Within r2SCAN+rVV10//rev-vdW-DF2, the surface reaction SiH2I2(ads) → SiHI2(ads) + H(ads) on Ni/Si-terminated NiSi(111) with 2.6 Si adatoms per nm² (cell cross-section 1.16 nm^2) (remark: the same calculation in rev-vdW-DF2 missed its lab check on clean surfaces' barriers; DFT didn't follow the whole path) is found to have a transition-state energy relative to the adsorbed reactant of 0.39 eV, a reverse activation barrier from the separately adsorbed products of 1.27 eV and an apparent activation barrier, referenced to the gas-phase reactant of -0.21 eV.
Within r²SCAN, an O atom (bonded to 2 Ga and 2 Zn; 3.87 Å from the defect) at an O vacancy holding one H (charge +1; as H on metal; the missing O was bonded to 3 Ga; nearest metals Ga at 1.8 Å, Ga at 2.0 Å, Ga at 2.3 Å, Zn at 3.2 Å and Ga at 3.3 Å) in non-crystalline Ga-Zn oxide of metal composition Ga:Zn = 2:1 (remark: not checked against measurements; a learned potential made the glass; without the cell's charged background, about 0.2 eV higher per unit of positive charge; with the core hole its sign may differ) is found to have an O 1s XPS binding energy shift (initial-state approximation) referenced to the mean of all O sites in the defect-free film of -0.13 eV and an O 1s BE shift (initial state only, same atom, defective minus pristine) of 0.01 eV.
Within r²SCAN, an added Co atom in hydrogenated amorphous silicon carbide with 42% H (SiC:H) (q = -1, average of the lowest-energy sites of the cells) (remark: the glass is a bond-switching model) is found to have a net magnetic moment (spin) of 0 Bohr magnetons.
Within PBEsol ΔSCF on r2SCAN+rVV10 geometries, a C atom (in C6H15O3Si; bonded to 3 H and C; one of 3 alike) of reacted Si(OEt)4 (split into C6H15O3Si (on O and Zn) and C2H5O (on Zn)) on bare a-InGaZnO4 (areal coverage of 0.86 per square nanometer) (remark: its lab check passed, but had no case like this; one small patch, and a learned potential made the glass; other products may be lower) is found to have a C 1s binding energy (referenced to the vacuum level of the adsorbate-free surface, calibrated to one measured line) of 290.37 eV.